Simulation summary

At the HSE06 level, a neutral scandium-on-indium antisite defect (ScIn) (site 3 of 3) in orthorhombic In₃N₆Sc₂Y [Pmm2] (supercell size: 24 atoms, reference: pure elements) (remark: doubtful: it includes the strain energy of another functional's geometry) shows a formation energy of -4.45 eV.

According to PBEsol, a neutral native indium interstitial (Inᵢ) in tetragonal Ag₅InZn [P4/mmm] (supercell size: 28 atoms, reference: pure elements) (remark: doubtful: a reported test of magnetic order or of stability may not show what is said of it) has a formation energy of -0.77 eV.

According to HSE06, a neutral germanium monovacancy (VGe) in trigonal GeSi₆Sn [P3m1] (supercell size: 32 atoms, reference: pure elements) (remark: doubtful: it includes the strain energy of another functional's geometry) has a formation energy of 3.94 eV.

At the HSE06 level, a neutral phosphorus-on-zinc antisite defect (PZn) in tetragonal AcN₄PZn₂ [I4̄2m] (supercell size: 32 atoms, reference: pure elements) (remark: doubtful: it includes the strain energy of another functional's geometry) shows a formation energy of 2.54 eV.

At the PBEsol level, a neutral nickel-on-cobalt antisite defect (NiCo) (next to 4 B, 3 Co, 5 Fe and 3 Ni) in orthorhombic B₄Co₄Fe₃Ni [Cmm2] (supercell size: 36 atoms, reference: pure elements) shows a formation energy of 0.09 eV.

At the PBEsol level, a neutral native indium interstitial (Inᵢ) in monoclinic AlGa₂InS₆ [C2/c] (supercell size: 40 atoms, reference: pure elements) shows a formation energy of 1.96 eV.

According to LDA, a neutral tellurium monovacancy (VTe) (site 2 of 2) in rhombohedral Pb₈S₃SeTe₄ [R3̄m] (supercell size: 32 atoms, reference: pure elements) (remark: doubtful: it includes the strain energy of another functional's geometry) has a formation energy of 2.60 eV.

At the HSE06 level, a neutral O interstitial in Zr3ZnIn2 [P4/mmm] (24-atom cell, from the pure elements) (remark: doubtful: it includes the strain energy of another functional's geometry) shows a formation energy of -3.39 eV.

At the PBEsol level, a neutral titanium monovacancy (VTi) (site 2 of 3) in orthorhombic In₆Ti₅ [Immm] (in the titanium-rich limit, using a cell of 33 atoms) shows a formation energy of -0.56 eV.

At the HSE06 level, a neutral strontium monovacancy (VSr) in orthorhombic NaO₆Ru₂Sr [Pmc2₁] (supercell size: 40 atoms, reference: pure elements) (remark: doubtful: it includes the strain energy of another functional's geometry) shows a formation energy of 7.58 eV.

According to PBEsol, a neutral Co vacancy (site 7 of 13) in Co13Pd [Cm] (42-atom cell, Pd-rich) has a formation energy of 2.09 eV.

At the TM level, a neutral tin monovacancy (VSn) (next to 4 Si) in monoclinic CSi₄Sn [Cm] (supercell size: 36 atoms, reference: pure elements) (remark: doubtful: it includes the strain energy of another functional's geometry) shows a formation energy of 1.04 eV.

According to HSE06, a neutral Ir vacancy in Ca2IrCuN [P4/mmm] (30-atom cell, from the pure elements) (remark: doubtful: it includes the strain energy of another functional's geometry) has a formation energy of 2.51 eV.

According to r²SCAN, a neutral lead monovacancy (VPb) (site 1 of 3) in orthorhombic Pb₅Se₃Te₂ [Immm] (supercell size: 30 atoms, reference: pure elements) has a formation energy of 2.25 eV.

At the r²SCAN+rVV10 level, a neutral Sr vacancy in SrCo3B2 [P6/mmm] (36-atom cell, from the pure elements) shows a formation energy of -0.04 eV.

According to r²SCAN, a neutral gallium monovacancy (VGa) in rhombohedral Al₂GaInP₄ [R3m] (supercell size: 32 atoms, reference: pure elements) has a formation energy of 4.58 eV.

According to SevenNet-0 (machine-learned potential), a neutral vanadium-on-platinum antisite defect (site 5 of 5) in tetragonal MoPt₁₄V [P4/mmm] (supercell size: 32 atoms, reference: pure elements) has a formation energy of -1.57 eV.

At the r²SCAN level, a neutral boron interstitial (Bᵢ) in monoclinic CaP₂Pd₂ [P2/m] (supercell size: 30 atoms, reference: pure elements) shows a formation energy of 2.21 eV.

According to r²SCAN, a neutral carbon monovacancy (VC) in tetragonal CLaRu₂Zn₂ [P4/mmm] (supercell size: 24 atoms, reference: pure elements) has a formation energy of 1.81 eV.

According to PBEsol, a neutral tin monovacancy (VSn) in hexagonal La₃Sn₃Y₂ [P6₃/mcm] (supercell size: 32 atoms, reference: pure elements) has a formation energy of 3.23 eV.

At the rev-vdW-DF2 level, a neutral aluminum monovacancy (VAl) (11-fold site) in rhombohedral Al₄Ir₃ [R3̄m] (in the aluminum-rich limit, using a cell of 28 atoms) (remark: doubtful: it includes the strain energy of another functional's geometry) shows a formation energy of 3.66 eV.

At the r²SCAN+D3(BJ) level, a neutral mercury-on-cadmium antisite defect (HgCd) in monoclinic CdHgTe₂ [P2₁/c] (supercell size: 32 atoms, reference: pure elements) shows a formation energy of 0.67 eV.

At the r²SCAN+D3(BJ)-ATM level, a neutral aluminum-on-gold antisite defect (AlAu) in rhombohedral Al₆AuGe₄La₂ [R3̄m] (supercell size: 52 atoms, reference: pure elements) (remark: doubtful) shows a formation energy of 2.66 eV.

According to r²SCAN, a neutral platinum-on-copper antisite defect (PtCu) (site 2 of 3) in rhombohedral Cu₅Pt₃ [R3̄m] (in the copper-rich limit, using a cell of 32 atoms) has a formation energy of 0.08 eV.

According to r²SCAN, a neutral Au vacancy (site 1 of 2) in Nb13Au3 [Pmmm] (32-atom cell, Nb-rich) has a formation energy of 3.25 eV.

According to LDA, a neutral native indium interstitial (Inᵢ) in cubic CIn₂La₆ [Fm3̄m] (supercell size: 36 atoms, reference: pure elements) (remark: doubtful: it includes the strain energy of another functional's geometry) has a formation energy of -0.02 eV.

According to r²SCAN+rVV10, a neutral S-on-Se antisite (site 3 of 7) in HfSn4S3Se7 [P3m1] (45-atom cell, from the pure elements) has a formation energy of -0.26 eV.

At the r²SCAN level, a neutral silver-on-gallium antisite defect (AgGa) in tetragonal Ag₂AlGaSe₄ [I4̄] (supercell size: 32 atoms, reference: pure elements) shows a formation energy of 2.75 eV.

According to r²SCAN, a neutral Ti vacancy (3-fold site) in Ti4ZnN2 [Cmcm] (42-atom cell, from the pure elements) has a formation energy of 3.17 eV.

At the PBEsol level, a neutral oxygen monovacancy (VO) (next to 1 Ge and 2 Hf) in monoclinic GeHf₂O₈Ti [P2/m] (supercell size: 24 atoms, reference: pure elements) shows a formation energy of 5.03 eV.

At the r²SCAN+D3(BJ)-ATM level, a neutral titanium monovacancy (VTi) (site 3 of 3) in monoclinic N₈Ti₃Zr₅ [P2/m] (supercell size: 32 atoms, reference: pure elements) shows a formation energy of 3.49 eV.

According to SevenNet-0 (machine-learned potential), a neutral germanium monovacancy (VGe) in tetragonal GaGeRu₄Zn₂ [P4/mmm] (supercell size: 32 atoms, reference: pure elements) has a formation energy of 3.75 eV.